Computed values

PBEsol gives Sc2WB6 (P6/mmm) an atomic volume of 9 Å³/atom. LDA gives AgGaPH (P3m1) (lattice parameters set to KGaPH values) a theoretical lowest direct bandgap of 0.582 eV. PBEsol+D3(BJ) predicts that tin dioxide (SnO₂) (Ibam) (pressure: 6 GPa) has a minimum optical phonon frequency ω_min at the Γ point (imaginary modes negative) of 89.11 1/cm. HSE06 predicts that LaYMo2N6 (Pm) has a frequency of the highest optical mode at Γ in the computed cell of 981.1 1/cm. HSE12s predicts that MoAl₂ (Cmmm) (remark: without LO-TO splitting) has a highest optical phonon frequency at Γ of 427 1/cm. HSE06 predicts that BaY2Ag3 (P4/mmm) has a theoretical bandgap energy of 0.0 eV. PBEsol predicts that SrAuSn (P6₃/mmc) (lattice parameters set to BaAuSn values) (remark: doubtful) has a phonon-limited basal-plane resistivity at 300 K of 75.68 uOhm cm, an e-ph resistivity at 300 K (I ∥ c) of 276.4 uOhm cm and an electron-phonon coupling parameter of 1.301. rev-vdW-DF2 predicts that HfSSe (P3m1) (-3% biaxial strain in the (0001) plane) has a theoretical lowest direct bandgap of 1.256 eV. HSE06 predicts that Al₂PAsO₈ (Cmmm) ([001], [100] shear strain component = +3.6%) (remark: without LO-TO splitting) has a highest optical phonon frequency at Γ of 915 1/cm. MACE-MPA-0 (machine-learned potential) predicts that TaVIn (Imma) has a bulk modulus B of 149 GPa. vdW-DF-C09 gives ordered SnSe₁.₅S₀.₅ (Fmm2) a ΔEf of -0.3 eV/atom. HSE06 predicts that KLaPbF6 (P3) has a theoretical bandgap energy of 6.6 eV. r2SCAN predicts that ordered MgGeP₀.₅As₀.₅Bi (C2) has an As–neighbour distance averaged over the 4 closest atoms of 2.577 Å and a Bi–neighbour distance averaged over the 4 closest atoms of 2.780 Å. GW (G0W0 from PBE) gives L12 titanium trialuminide (-0.5% [110] uniaxial strain) a theoretical bandgap energy of 0.0 eV. Experimentally, unstrained TiAl3 (phase not stated) has a band gap of 0 eV (metallic, no gap). DSH predicts that Ba₂CaO₃ (Immm) (lattice parameters set to Ba₂SrO₃ values) has a theoretical bandgap energy of 4.9 eV. r2SCAN+D3(BJ) predicts that Sn₂TiSe₄Te₂ (C2/m) (pressure: 3 GPa) has an atomic volume of 25 Å³/atom.